Calculated properties

AuCu₂Pd₆Sn₃ (space group Pmmm) by DFT-r2SCAN -> lowest ω_opt(Γ) (< 0 if imaginary) 51.69 cm-1
Hg5ZnS4TeSe (space group Pm) by Stillinger-Weber (force field) -> lowest ω_opt(Γ) (< 0 if imaginary) 36.43 cm-1
Ti2Pt3 (space group Cmcm) by EAM (force field) -> lowest ω_opt(Γ) (< 0 if imaginary) 58.32 cm-1
BiC₄Gd₄Sb (space group P4/mmm) by DFT-r2SCAN -> lowest ω_opt(Γ) (< 0 if imaginary) -405.9 cm-1
CInMoNb (space group P3̄m1) by SevenNet-l3i5 (machine-learned potential) -> lowest ω_opt(Γ) (< 0 if imaginary) 52.33 cm-1
Co₃MoNi₃Ta (space group Amm2) by DFT-PBEsol -> lowest ω_opt(Γ) (< 0 if imaginary) 113.7 cm-1
Cs₃F₃MoO₃ (space group R3) by PET-MAD-S 1.6+D3(BJ) (machine-learned potential) -> lowest ω_opt(Γ) (< 0 if imaginary) 45.43 cm-1
bromoform (CHBr3) (space group P63), at 1.5 GPa by r²SCAN+D3(BJ) -> lowest ω_opt(Γ) (< 0 if imaginary) 47.13 cm-1